First-principles data

r2SCAN, with a core hole gives SrZnSb2 [Pnma] a mean E_B(Sb 3d5/2) with the core hole included of 527.64 eV and a range of Sb 3d5/2 core-level binding energies across sites of 0.27 eV.